Relaxed structures from a DFT study of these cases:
- an O vacancy with added H near the interface of SiO2 on the polar faces of Al0.25Ga0.75N
- an O vacancy near the interface of SiO2 on the polar faces of Al0.25Ga0.75N

They can include metastable forms and reference structures, such as a clean host or a free molecule. Learned potentials proposed many of the starting structures, and made any amorphous part.

A periodic cell (Al20Ga59H7N75O72Si33, charge +3), relaxed in r2SCAN:
266
Lattice="11.4786 0 0 -0.4415 11.4701 0 0.8757 -0.6175 24.9292" pbc="T T T"
N 8.455 7.192 0.458
N 2.247 8.859 0.466
N 4.578 11.071 0.596
N 9.353 4.169 0.713
N 3.238 5.732 0.742
N 0.112 6.464 0.727
N 5.375 7.937 0.698
N 6.186 4.906 0.771
N 7.742 10.314 0.813
N 1.82 0.419 0.89
N 10.318 1.139 0.947
N 7.172 1.91 0.884
N 0.974 3.408 0.883
N 10.705 9.583 0.86
N 4.068 2.713 0.986
Ga 7.977 5.429 1.239
Ga 10.238 7.733 1.222
Ga 4.044 9.312 1.217
Ga 6.75 0.083 1.339
Ga 3.688 0.857 1.311
Ga 1.87 7.055 1.276
Ga 7.172 8.518 1.292
Al 0.997 10.079 1.309
Ga 8.959 2.401 1.411
Ga 11.099 4.719 1.358
Al 4.961 6.187 1.388
Al 9.425 10.864 1.443
Al 0.535 1.665 1.475
Ga 5.853 3.177 1.508
Ga 2.723 3.995 1.451
N 10.206 7.756 3.224
N 4.03 9.254 3.236
N 1.023 10.016 3.243
N 6.704 0.106 3.309
N 3.648 0.875 3.309
N 11.104 4.722 3.324
N 7.963 5.478 3.253
N 4.929 6.246 3.297
N 1.901 7.049 3.278
N 7.089 8.511 3.262
N 9.369 10.822 3.332
N 0.556 1.667 3.353
N 8.906 2.426 3.371
N 5.835 3.223 3.43
N 2.733 4.024 3.399
Ga 1.876 0.358 3.906
Ga 10.254 1.15 3.939
Ga 4.047 2.671 3.949
Ga 9.316 4.236 3.916
Al 6.24 4.999 3.907
Al 3.182 5.784 3.916
Ga 0.096 6.525 3.872
Ga 8.446 7.253 3.876
Al 5.345 8.02 3.86
Al 2.309 8.795 3.897
Ga 10.704 9.532 3.88
Ga 7.586 10.3 3.917
Ga 4.498 11.044 3.918
Ga 7.136 1.891 3.959
Ga 0.958 3.456 3.964
N 6.221 5.001 5.818
N 3.128 5.808 5.835
N 5.312 8.073 5.793
N 2.31 8.792 5.846
N 1.84 0.383 5.891
N 10.238 1.155 5.904
N 7.103 1.869 5.914
N 4.022 2.671 5.911
N 0.908 3.472 5.927
N 9.353 4.247 5.89
N 0.102 6.516 5.879
N 8.44 7.287 5.852
N 10.674 9.56 5.863
N 7.532 10.353 5.902
N 4.502 11.043 5.91
Ga 8.881 2.427 6.443
Ga 2.708 4.003 6.44
Al 11.099 4.758 6.417
Al 1.84 7.05 6.447
Al 6.658 0.128 6.485
Ga 3.614 0.867 6.51
Ga 0.519 1.657 6.513
Ga 5.804 3.208 6.472
Ga 7.976 5.502 6.458
Ga 4.912 6.287 6.478
Ga 10.207 7.787 6.464
Ga 7.079 8.54 6.458
Al 4.038 9.301 6.48
Ga 0.962 10.067 6.483
Ga 9.331 10.836 6.463
N 11.098 4.77 8.311
N 6.635 0.161 8.399
N 8.854 2.432 8.399
N 2.733 3.981 8.394
N 7.909 5.483 8.427
N 1.835 7.063 8.394
N 7.023 8.507 8.436
N 4.051 9.284 8.428
N 9.306 10.865 8.447
N 3.567 0.906 8.505
N 5.754 3.238 8.452
N 4.949 6.284 8.486
N 10.154 7.828 8.483
N 0.929 10.145 8.482
N 0.52 1.633 8.583
Ga 9.321 4.238 8.89
Ga 11.526 6.541 8.929
Ga 10.141 1.187 9.038
Ga 7.088 1.942 9.042
Al 4.005 2.708 8.954
Ga 0.952 3.521 8.955
Ga 3.17 5.754 9.034
Ga 8.358 7.255 9.037
Ga 2.259 8.869 9.049
Ga 7.506 10.311 8.951
Al 1.864 0.384 9.096
Al 6.193 4.971 9.056
Al 5.315 8.04 9.123
Ga 10.633 9.633 9.078
Ga 4.474 11.072 9.112
N 3.946 2.753 10.807
N 9.368 4.219 10.77
N 7.495 10.282 10.843
N 0.897 3.491 10.911
N 11.555 6.607 10.948
N 6.192 4.917 11.014
N 3.088 5.81 11.04
N 2.178 8.881 11.047
N 1.82 0.456 11.102
N 7.145 1.957 11.06
N 8.378 7.194 11.105
N 5.273 8.07 11.081
N 10.542 9.667 11.142
N 10.144 1.299 11.156
Al 0.469 1.734 11.158
N 4.477 11.029 11.166
Al 1.813 7.1 11.273
Ga 10.145 7.817 11.35
Ga 5.667 3.098 11.541
Ga 11.077 4.781 11.457
Ga 7.998 5.32 11.521
Ga 6.762 0.136 11.631
Ga 3.691 1.01 11.584
Al 8.816 2.647 11.648
Ga 9.11 10.975 11.577
Ga 2.648 3.972 11.652
Ga 4.897 6.247 11.711
Ga 7.075 8.567 11.677
Al 3.922 9.273 11.78
Ga 0.851 10.163 11.834
O 4.831 1.771 13.027
O 8.174 0.071 13.088
O 8.468 3.865 13.07
H 2.537 3.775 13.157
O 10.881 5.025 13.233
O 7.547 8.927 13.414
O 3.392 8.973 13.414
O 5.156 6.005 13.488
O 0.46 10.351 13.659
Si 9.667 4.418 14.091
Si 7.861 10.301 14.19
Si 4.862 1.402 14.627
O 9.445 10.379 14.622
O 4.975 -0.202 14.757
O 10.202 3.082 14.838
Si 4.451 5.83 14.919
Si 10.996 10.765 14.872
O 3.682 4.404 14.976
O 9.148 5.668 15.012
Si 3.401 8.528 14.961
O 3.236 6.92 15.096
O 6.21 2.008 15.243
O 11.57 0.844 15.288
H 7.571 4.061 15.349
O 3.507 1.865 15.366
H 0.563 6.41 15.372
O 1.265 3.198 15.486
O 11.362 7.081 15.485
O 6.924 10.506 15.479
O 4.856 8.855 15.587
Si 11.363 2.401 15.751
Si 2.86 3.289 15.799
Si 5.352 10.362 15.848
O 2.24 9.247 15.88
O 5.568 5.926 16.098
Si 9.895 6.675 16.057
Si 7.074 2.982 16.183
O 9.178 8.138 16.308
O 11.227 9.844 16.376
O 8.285 2.168 16.868
Si 1.296 9.301 17.177
Si 9.727 9.367 17.199
O 10.864 2.496 17.283
O 3.039 3.617 17.339
O 6.141 3.649 17.322
O 4.939 10.761 17.332
Si 5.959 5.256 17.532
O 9.94 5.938 17.484
O 8.737 10.592 17.514
Si 9.403 2.491 18.011
O 1.214 7.897 17.964
O 7.357 5.837 18.135
O 1.577 10.529 18.183
O 4.698 5.424 18.519
Si 3.351 4.518 18.64
Si 8.874 5.477 18.627
O 10.333 8.915 18.611
O 9.074 3.876 18.77
O 2.12 5.537 18.828
Si 5.509 -0.435 18.931
Si 8.647 -0.183 18.948
O 7.074 -0.118 19.103
O 9.332 1.271 19.051
O 4.671 0.916 19.216
Si 1.601 6.982 19.302
Si 1.802 -0.377 19.729
O 3.55 3.419 19.779
O 4.584 9.726 19.782
O 2.205 1.173 19.884
O 9.229 6.252 19.996
O 2.796 7.782 20.022
Si 3.68 1.852 20.109
Si 10.194 9.675 20.076
O 8.749 10.361 20.146
O 11.3 10.841 20.133
O 11.827 6.651 20.291
Si 3.404 9.109 20.734
O 2.256 10.25 20.758
Si 10.367 6.901 20.964
O 10.29 8.507 21.141
O 4.287 1.908 21.59
O 5.761 -0.241 22.091
O 3.673 8.694 22.284
O 10.052 6.355 22.478
Si 5.222 1.159 22.649
O 1.548 7.315 23.235
O 6.171 8.643 23.178
O 5.317 4.185 23.258
O 11.455 4.282 23.321
O 6.42 1.931 23.424
O 10.158 1.926 23.407
O 8.743 4.114 23.412
O 2.723 4.698 23.356
O 7.376 6.273 23.388
O 1.524 0.904 23.521
O 8.813 8.336 23.461
Ga 5.997 10.379 23.53
O 8.185 -0.56 23.551
O 4.65 6.615 23.551
Si 8.946 6.744 23.616
Si 2.674 8.4 23.559
O 10.325 10.368 23.585
Ga 6.984 3.719 23.749
Ga 1.172 5.578 23.699
O 1.964 9.877 23.659
O 4.114 0.628 23.788
Si 10.174 3.47 23.82
Si 6.123 7.237 23.845
Ga 11.252 0.607 23.884
Si 4.17 5.081 23.862
Si 8.854 9.854 23.958
Si 2.677 -0.05 24.055
H 8.009 1.273 24.787
H 1.879 2.778 24.785
H 11.532 9.072 24.767
H 5.028 2.15 24.901

A periodic cell (Al20Ga59H7N75O72Si33, charge +1), relaxed in r2SCAN:
266
Lattice="11.4786 0 0 -0.4415 11.4701 0 0.8757 -0.6175 24.9292" pbc="T T T"
N 8.501 7.165 0.495
N 2.305 8.831 0.454
N 4.632 11.057 0.593
N 9.412 4.147 0.695
N 3.301 5.708 0.734
N 0.167 6.438 0.719
N 5.428 7.926 0.696
N 6.248 4.886 0.756
N 1.889 0.409 0.871
N 10.383 1.124 0.938
N 7.235 1.896 0.876
N 1.042 3.387 0.86
N 10.763 9.559 0.854
N 7.794 10.318 0.852
N 4.143 2.689 0.961
Ga 10.3 7.707 1.236
Ga 4.101 9.295 1.219
Ga 3.753 0.841 1.314
Ga 11.162 4.691 1.349
Ga 8.039 5.397 1.258
Ga 1.928 7.026 1.274
Ga 7.228 8.508 1.309
Al 1.062 10.06 1.287
Ga 6.801 0.077 1.354
Ga 9.024 2.384 1.413
Ga 2.795 3.966 1.436
Al 5.028 6.167 1.383
Al 9.494 10.849 1.445
Al 0.603 1.648 1.464
Ga 5.92 3.162 1.507
N 10.287 7.721 3.222
N 4.119 9.225 3.229
N 1.114 9.983 3.21
N 6.789 0.086 3.311
N 3.738 0.852 3.294
N 0.639 1.642 3.332
N 11.183 4.687 3.299
N 8.049 5.446 3.253
N 5.021 6.216 3.287
N 1.985 7.013 3.266
N 7.174 8.483 3.265
N 9.458 10.794 3.323
N 8.989 2.401 3.361
N 5.925 3.202 3.423
N 2.82 3.994 3.374
Ga 1.962 0.327 3.882
Ga 10.338 1.122 3.938
Ga 4.137 2.651 3.948
Ga 9.404 4.207 3.93
Al 6.334 4.974 3.925
Al 3.276 5.748 3.909
Ga 0.177 6.481 3.875
Ga 8.528 7.22 3.895
Al 5.438 7.987 3.865
Al 2.396 8.761 3.885
Ga 10.796 9.501 3.867
Ga 7.675 10.272 3.921
Ga 4.587 11.019 3.919
Ga 7.226 1.87 3.973
Ga 1.043 3.433 3.954
N 1.954 0.344 5.837
N 6.344 4.974 5.828
N 3.25 5.761 5.816
N 5.432 8.029 5.783
N 2.421 8.743 5.819
N 10.792 9.517 5.824
N 10.337 1.115 5.883
N 7.213 1.84 5.917
N 4.136 2.65 5.895
N 1.01 3.444 5.895
N 9.457 4.212 5.886
N 0.202 6.454 5.858
N 8.54 7.245 5.857
N 7.641 10.312 5.889
N 4.617 11.011 5.895
Ga 2.803 3.963 6.446
Al 1.944 6.986 6.419
Al 4.16 9.257 6.449
Al 6.783 0.092 6.489
Ga 3.718 0.842 6.477
Ga 0.633 1.623 6.481
Ga 9 2.398 6.468
Ga 5.92 3.187 6.49
Al 11.196 4.702 6.453
Ga 8.099 5.462 6.522
Ga 5.029 6.25 6.498
Ga 10.32 7.745 6.455
Ga 7.193 8.506 6.492
Ga 1.075 10.033 6.456
Ga 9.449 10.784 6.455
N 11.195 4.679 8.345
N 1.95 6.965 8.329
N 6.78 0.117 8.396
N 3.691 0.889 8.443
N 0.669 1.583 8.448
N 9.004 2.381 8.403
N 2.839 3.925 8.387
N 10.297 7.779 8.411
N 4.202 9.234 8.371
N 1.09 10.099 8.436
N 9.46 10.777 8.409
N 5.894 3.226 8.456
N 8.062 5.44 8.488
N 5.083 6.25 8.503
N 7.154 8.481 8.467
Al 4.141 2.679 8.935
Ga 0.139 6.475 8.935
Ga 2.406 8.761 8.912
Al 1.985 0.37 9.048
Ga 10.329 1.106 8.994
Ga 7.234 1.915 9.041
Ga 1.059 3.419 9.005
Ga 9.439 4.161 9.037
Ga 3.298 5.69 9.023
Ga 7.672 10.281 8.992
Ga 4.578 11.045 9.023
Al 6.339 4.954 9.131
Ga 8.537 7.244 9.099
Al 5.444 8.009 9.148
Ga 10.802 9.539 9.071
N 4.11 2.733 10.774
N 10.342 1.116 10.946
N 0.176 6.506 10.866
N 2.392 8.69 10.856
N 7.702 10.291 10.915
N 2.007 0.402 11.036
N 7.292 1.921 11.021
N 1.022 3.355 10.953
N 9.462 4.086 10.969
N 3.226 5.725 11.019
N 8.56 7.246 11.047
N 4.546 11.027 11.018
N 6.331 4.935 11.098
N 10.852 9.583 11.086
Al 1.901 6.959 11.182
N 5.365 8.081 11.156
Ga 6.801 0.107 11.509
Ga 3.841 1.014 11.529
Al 0.605 1.606 11.456
Ga 11.225 4.704 11.513
Ga 9.434 10.802 11.522
Al 9.05 2.365 11.632
Ga 5.836 3.091 11.58
Ga 2.782 3.905 11.639
Ga 8.169 5.414 11.645
Ga 1.21 10.037 11.568
Ga 10.353 7.744 11.743
Ga 7.238 8.536 11.681
Al 3.968 9.34 11.662
Ga 4.991 6.218 11.801
O 5.034 1.954 13.029
O 2.668 9.78 13.113
O 11.709 1.285 13.228
H 2.769 3.73 13.157
O 6.938 -0.035 13.29
O 11.382 5.168 13.261
H 10.548 7.86 13.259
O 8.672 5.235 13.368
O 7.577 8.944 13.444
O 4.961 5.999 13.625
O 9.509 -0.326 13.662
Si 9.991 1.318 13.824
H 0.828 1.504 13.963
Si 7.496 10.432 14.028
Si 10.065 5.291 14.169
Si 5.171 2.244 14.642
O 3.22 7.669 14.559
O 6.362 3.379 14.744
Si 2.996 9.259 14.675
Si 4.088 6.337 14.938
O 4.417 9.978 14.901
O 3.692 2.687 15.146
O 10.118 4.034 15.182
O 2.943 5.201 15.214
O 10.052 6.586 15.163
O 10.461 1.533 15.371
O 5.566 0.982 15.554
O 1.105 3.134 15.584
O 6.928 10.494 15.551
Si 2.633 3.723 15.798
O 1.893 9.54 15.822
O 7.704 5.604 15.858
Si 5.365 10.884 15.855
Si 11 2.973 15.979
Si 7.077 4.088 16.038
O 4.979 6.589 16.308
Si 8.895 6.686 16.277
O 8.603 8.283 16.516
O 10.918 9.639 16.633
O 8.103 3.032 16.711
O 5.859 4.273 17.092
Si 0.962 9.373 17.169
Si 9.466 9.397 17.345
O 4.876 10.528 17.34
O 2.831 3.771 17.373
O 10.585 3.059 17.542
Si 5.526 5.766 17.636
O 8.623 10.761 17.611
O 9.412 6.174 17.723
O 1.064 7.909 17.9
Si 9.023 2.976 18.062
O 1.424 10.516 18.241
O 6.861 6.269 18.462
Si 3.066 4.585 18.736
O 4.315 5.621 18.679
O 8.844 1.596 18.849
O 9.865 8.914 18.842
Si 8.461 0.038 18.945
Si 8.376 5.785 18.912
Si 4.92 10.98 18.899
O 8.535 4.171 19.049
O 1.77 5.514 18.999
O 6.889 -0.091 19.141
O 4.472 0.857 19.095
Si 1.351 7.052 19.282
Si 1.682 -0.392 19.772
O 3.393 3.403 19.77
O 4.447 9.694 19.783
O 2.095 1.159 19.967
O 2.582 7.794 20.015
Si 3.584 1.828 20.068
Si 9.938 9.839 20.186
O 11.188 10.85 20.193
O 8.856 6.504 20.269
O 11.531 6.899 20.256
O 8.652 10.798 20.255
Si 3.265 9.081 20.719
O 2.151 10.25 20.815
Si 10.143 7.122 21.049
O 9.995 8.714 21.322
O 4.356 1.881 21.481
O 5.791 -0.27 22.081
O 3.646 8.633 22.237
O 10.078 6.442 22.546
Si 5.258 1.152 22.586
O 5.351 4.165 23.248
O 6.15 8.63 23.166
O 11.483 4.28 23.291
O 1.552 7.31 23.254
O 6.462 1.924 23.361
O 10.21 1.908 23.39
O 8.788 4.097 23.395
O 2.759 4.693 23.355
O 7.397 6.242 23.405
O 1.558 0.872 23.502
O 4.685 6.596 23.55
Ga 6.029 10.37 23.525
O 8.216 -0.572 23.57
O 8.739 8.316 23.586
Si 2.707 8.37 23.554
O 10.351 10.337 23.621
O 4.14 0.66 23.733
Ga 7.026 3.704 23.732
Ga 1.199 5.567 23.691
Si 8.955 6.728 23.683
O 2.027 9.86 23.672
Si 10.219 3.453 23.805
Si 6.153 7.229 23.846
Ga 11.292 0.582 23.883
Si 4.21 5.063 23.86
Si 2.731 -0.058 24.037
Si 8.878 9.847 24.005
H 8.075 1.252 24.779
H 1.948 2.76 24.763
H 11.583 9.035 24.761
H 5.107 2.114 24.876

A periodic cell (Al20Ga59H7N75O72Si33, charge +1), relaxed in r2SCAN:
266
Lattice="11.4786 0 0 -0.4415 11.4701 0 0.8757 -0.6175 24.9292" pbc="T T T"
N 2.295 8.831 0.445
N 8.49 7.167 0.495
N 4.62 11.057 0.585
N 9.401 4.149 0.688
N 6.239 4.886 0.75
N 3.292 5.71 0.726
N 0.157 6.439 0.71
N 5.418 7.926 0.689
N 10.752 9.557 0.845
N 7.782 10.318 0.844
N 1.877 0.409 0.863
N 10.371 1.126 0.931
N 7.224 1.897 0.868
N 1.032 3.388 0.851
N 4.132 2.69 0.954
Ga 10.29 7.706 1.233
Ga 4.09 9.294 1.213
Ga 6.79 0.078 1.347
Ga 3.742 0.842 1.306
Ga 11.152 4.692 1.342
Ga 8.029 5.397 1.256
Ga 1.918 7.026 1.267
Ga 7.217 8.509 1.307
Al 1.05 10.06 1.278
Ga 9.012 2.385 1.407
Ga 2.784 3.967 1.428
Al 5.018 6.167 1.378
Al 9.483 10.849 1.436
Al 0.592 1.65 1.457
Ga 5.909 3.163 1.502
N 8.037 5.445 3.249
N 10.276 7.717 3.217
N 4.108 9.224 3.221
N 1.103 9.981 3.199
N 6.777 0.086 3.302
N 3.728 0.852 3.284
N 0.628 1.642 3.323
N 11.171 4.687 3.291
N 5.009 6.214 3.282
N 1.973 7.01 3.259
N 7.162 8.481 3.26
N 9.446 10.793 3.312
N 8.976 2.403 3.354
N 5.912 3.202 3.417
N 2.809 3.993 3.365
Ga 1.951 0.326 3.871
Ga 10.326 1.121 3.927
Ga 4.125 2.65 3.942
Ga 1.032 3.433 3.947
Ga 9.393 4.207 3.925
Al 6.323 4.972 3.922
Al 3.264 5.746 3.904
Ga 0.166 6.479 3.873
Ga 8.516 7.218 3.892
Al 5.426 7.986 3.86
Al 2.384 8.758 3.877
Ga 10.784 9.499 3.857
Ga 7.663 10.272 3.911
Ga 4.576 11.018 3.912
Ga 7.213 1.869 3.966
N 1.942 0.34 5.822
N 6.333 4.97 5.827
N 3.238 5.756 5.813
N 5.419 8.026 5.777
N 2.409 8.738 5.811
N 10.779 9.512 5.81
N 10.322 1.113 5.868
N 7.199 1.838 5.908
N 4.122 2.648 5.888
N 0.998 3.445 5.885
N 9.447 4.213 5.881
N 0.191 6.449 5.858
N 8.527 7.241 5.855
N 7.627 10.309 5.876
N 4.605 11.009 5.886
Ga 2.789 3.958 6.446
Al 1.933 6.983 6.416
Ga 10.309 7.744 6.448
Al 4.147 9.255 6.442
Ga 1.061 10.031 6.444
Ga 9.436 10.78 6.439
Al 6.771 0.089 6.482
Ga 3.704 0.839 6.469
Ga 0.621 1.621 6.465
Ga 8.986 2.398 6.457
Ga 5.906 3.18 6.486
Al 11.185 4.695 6.455
Ga 8.088 5.458 6.52
Ga 5.016 6.248 6.491
Ga 7.179 8.506 6.486
N 1.94 6.962 8.328
N 6.772 0.113 8.388
N 3.678 0.884 8.432
N 0.657 1.579 8.416
N 8.988 2.386 8.387
N 2.825 3.918 8.389
N 11.183 4.666 8.354
N 10.286 7.775 8.405
N 4.188 9.231 8.361
N 1.073 10.094 8.417
N 9.446 10.768 8.382
N 5.879 3.218 8.453
N 8.049 5.435 8.497
N 5.069 6.246 8.497
N 7.14 8.48 8.46
Al 4.127 2.671 8.934
Ga 0.127 6.469 8.924
Ga 2.391 8.767 8.906
Al 1.962 0.367 9.033
Ga 10.316 1.1 8.968
Ga 7.229 1.909 9.043
Ga 1.048 3.391 9.017
Ga 9.427 4.146 9.039
Ga 3.286 5.682 9.02
Ga 7.667 10.282 8.991
Ga 4.568 11.042 9.012
Al 6.316 4.945 9.116
Ga 8.525 7.25 9.08
Al 5.429 8.009 9.142
Ga 10.786 9.543 9.064
N 4.099 2.721 10.778
N 2.374 8.696 10.848
N 10.316 1.112 10.874
N 0.169 6.497 10.857
N 7.701 10.286 10.911
N 1.993 0.388 10.992
N 7.293 1.915 11.017
N 1.01 3.322 10.97
N 9.444 4.089 11.004
N 3.218 5.722 11.02
N 8.548 7.241 11.041
N 4.536 11.023 11.006
N 6.314 4.927 11.096
N 5.352 8.079 11.149
N 10.835 9.578 11.075
Al 1.896 6.963 11.155
Ga 6.794 0.102 11.504
Ga 3.799 0.99 11.478
Al 0.569 1.552 11.538
Ga 11.235 4.686 11.479
Ga 8.148 5.414 11.526
Ga 9.435 10.826 11.546
Ga 5.83 3.066 11.581
Ga 2.769 3.89 11.648
Ga 1.188 10.051 11.566
Al 9.069 2.319 11.672
Ga 10.352 7.754 11.719
Ga 7.221 8.549 11.675
Al 3.951 9.341 11.662
Ga 4.974 6.224 11.8
O 5.091 2.006 13.047
O 2.692 9.754 13.11
O 11.7 1.08 13.176
H 2.797 3.785 13.168
O 11.344 5.202 13.23
H 10.509 7.838 13.241
O 6.894 -0.098 13.279
O 8.645 5.322 13.417
O 7.56 8.907 13.45
O 5.039 6.035 13.64
O 9.053 11.103 13.636
Si 10.187 1.247 13.789
Si 7.501 10.415 14.013
H 7.943 5.547 14.068
Si 10.157 5.309 14.251
O 3.298 7.7 14.602
Si 5.205 2.276 14.654
Si 3.011 9.284 14.686
O 6.396 3.426 14.795
O 4.394 10.055 14.94
Si 4.147 6.356 14.954
O 3.734 2.719 15.162
O 10.129 4.043 15.21
O 2.992 5.231 15.207
O 10.055 6.615 15.195
O 10.479 1.537 15.378
O 6.947 10.486 15.543
O 5.637 1.029 15.572
O 1.125 3.245 15.641
Si 2.67 3.754 15.805
O 7.741 5.587 15.821
O 1.874 9.526 15.814
Si 5.4 10.922 15.864
Si 11.041 2.947 15.978
Si 7.095 4.056 16.122
O 5.042 6.571 16.334
Si 8.911 6.697 16.336
O 8.595 8.276 16.567
O 10.897 9.65 16.649
O 8.14 3.027 16.774
O 5.908 4.274 17.186
Si 0.952 9.388 17.163
O 2.934 3.814 17.374
Si 9.457 9.413 17.38
O 4.947 10.571 17.363
O 10.624 3.055 17.549
Si 5.554 5.777 17.689
O 9.438 6.137 17.745
O 8.591 10.757 17.656
O 1.047 7.925 17.903
Si 9.086 2.964 18.109
O 1.422 10.531 18.233
O 6.913 6.274 18.48
O 4.351 5.652 18.737
Si 3.095 4.613 18.751
Si 5.38 -0.449 18.918
O 8.912 1.59 18.905
O 9.866 8.914 18.867
Si 8.468 0.047 19.001
O 1.793 5.54 18.977
Si 8.414 5.77 18.958
O 4.468 0.887 19.093
O 8.588 4.16 19.099
O 6.894 -0.022 19.212
Si 1.363 7.071 19.278
Si 1.683 -0.372 19.761
O 3.383 3.428 19.792
O 4.456 9.726 19.786
O 2.09 1.18 19.957
O 2.595 7.822 19.998
Si 3.577 1.849 20.071
Si 9.953 9.842 20.21
O 11.187 10.871 20.185
O 8.889 6.515 20.295
O 11.558 6.892 20.269
O 8.652 10.779 20.299
Si 3.271 9.107 20.715
O 2.152 10.272 20.807
Si 10.182 7.127 21.076
O 10.049 8.719 21.344
O 4.347 1.889 21.484
O 5.78 -0.266 22.081
O 3.643 8.647 22.232
Si 5.248 1.155 22.588
O 10.098 6.446 22.569
O 5.348 4.173 23.237
O 1.552 7.307 23.238
O 6.147 8.63 23.157
O 11.481 4.271 23.285
O 2.753 4.693 23.346
O 6.452 1.928 23.361
O 10.196 1.909 23.383
O 8.782 4.102 23.385
O 7.395 6.245 23.398
O 1.547 0.873 23.493
O 4.678 6.6 23.541
Si 2.7 8.372 23.546
Ga 6.018 10.369 23.522
O 8.204 -0.571 23.565
O 8.734 8.318 23.574
O 10.339 10.341 23.617
O 4.127 0.661 23.73
Ga 7.02 3.708 23.728
Ga 1.192 5.566 23.683
Si 8.952 6.731 23.686
O 2.013 9.86 23.665
Si 10.21 3.454 23.798
Si 6.147 7.23 23.839
Ga 11.281 0.586 23.879
Si 4.204 5.066 23.851
Si 2.719 -0.058 24.03
Si 8.866 9.848 24
H 8.063 1.253 24.772
H 1.937 2.761 24.755
H 11.571 9.032 24.753
H 5.099 2.117 24.869
